Calculated properties

- Cu_6 cluster on the clean RuAl(110) surface, lowest-energy isomer identified, without surface reaction: PBEsol (remark: the same calculation in r2SCAN+rVV10 missed its lab check) average adatom–adatom binding energy per atom of the cluster, isolated-adatom reference (positive = attractive) 0.37 eV, dissociation energy for loss of one atom as an isolated adatom 0.56 eV, formation energy per atom with respect to bulk metal 0.20 eV, E_b/n relative to isolated gas-phase atoms (positive = bound) 3.87 eV, ΔE of fission into supported clusters of size 4 and 2 0.81 eV, ΔE of fission into supported clusters of size 3 and 3 1.01 eV
- 2-atom Mo cluster on chlorinated monoclinic HfO2(-111), with 2.3 terminal Cl and 6.9 bridging Cl per nm², putative global minimum, including any reaction with the surface: r2SCAN+rVV10 (remark: this method missed its lab check; may include a change of the surface itself; it reacts with the surface, and a lower structure may well be missing) average adatom–adatom binding energy per atom of the cluster, isolated-adatom reference (positive = attractive) 1.30 eV, formation energy per atom with respect to bulk metal 3.12 eV, E_b/n relative to isolated gas-phase atoms (positive = bound) 2.87 eV
- Ta_6 adsorbed on O-for-N substituted TiN(111) (the next N layer fully replaced by O), lowest-energy isomer identified, without surface reaction: RPBE (remark: the same calculation in r2SCAN+rVV10 missed its lab check; a larger cell may hold a lower, longer shape; rests on an intact structure that is metastable against reacting with the surface; an idealized termination) average adatom–adatom binding energy per atom of the cluster, isolated-adatom reference (positive = attractive) 0.17 eV, dissociation energy for loss of one atom as an isolated adatom 1.05 eV, formation energy per atom with respect to bulk metal 2.02 eV, E_b/n relative to isolated gas-phase atoms (positive = bound) 5.45 eV, ΔE of fission into supported clusters of size 3 and 3 3.24 eV
- Cu_3 cluster on the clean ZrN(100) surface, lowest-energy isomer identified, without surface reaction: r2SCAN+rVV10 (remark: this method missed its lab check) average adatom–adatom binding energy per atom of the cluster, isolated-adatom reference (positive = attractive) 0.48 eV, dissociation energy for loss of one atom as an isolated adatom 0.71 eV, formation energy per atom with respect to bulk metal 1.17 eV, E_b/n relative to isolated gas-phase atoms (positive = bound) 2.96 eV
- cluster of 2 Rh atoms on a MoTe2 monolayer, lowest-energy isomer identified, without surface reaction: r2SCAN+rVV10 (remark: this method missed its lab check; an atom lies within the surface; a much lower form may have been missed) average adatom–adatom binding energy per atom of the cluster, isolated-adatom reference (positive = attractive) 0.73 eV, dissociation energy for loss of one atom as an isolated adatom 1.47 eV, formation energy per atom with respect to bulk metal 1.99 eV, E_b/n relative to isolated gas-phase atoms (positive = bound) 3.80 eV
- 5-atom Al cluster on the bare α-Al2O3(0001) surface, lowest-energy isomer identified, without surface reaction: r2SCAN+rVV10 (remark: this method missed its lab check) average adatom–adatom binding energy per atom of the cluster, isolated-adatom reference (positive = attractive) 0.41 eV, dissociation energy for loss of one atom as an isolated adatom 0.88 eV, formation energy per atom with respect to bulk metal 0.44 eV, E_b/n relative to isolated gas-phase atoms (positive = bound) 3.29 eV, ΔE of fission into supported clusters of size 3 and 2 1.66 eV
- Pt_4 cluster on the clean MgO(100) surface, lowest-energy isomer identified, without surface reaction: HSE06+D3(BJ)//r2SCAN+rVV10 (remark: the same calculation in r2SCAN+rVV10 missed its lab check) average adatom–adatom binding energy per atom of the cluster, isolated-adatom reference (positive = attractive) 1.05 eV, E_b/n relative to isolated gas-phase atoms (positive = bound) 3.63 eV, ΔE of fission into supported clusters of size 2 and 2 2.94 eV
- Mn_6 cluster on the clean AlN(10-10) surface, lowest-energy isomer identified, without surface reaction: rev-vdW-DF2 (remark: the same calculation in r2SCAN+rVV10 missed its lab check; a larger cell may hold a lower, longer shape) average adatom–adatom binding energy per atom of the cluster, isolated-adatom reference (positive = attractive) 0.55 eV, dissociation energy for loss of one atom as an isolated adatom 0.28 eV, E_b/n relative to isolated gas-phase atoms (positive = bound) 2.65 eV, ΔE of fission into supported clusters of size 4 and 2 0.96 eV, ΔE of fission into supported clusters of size 3 and 3 1.30 eV